Simulation summary

compound  symmetry  method  minimum optical phonon frequency ω_min at the Γ point (imaginary modes negative) [cm^-1]
GaBNP  P-6m2  DFT (LDA)  38.65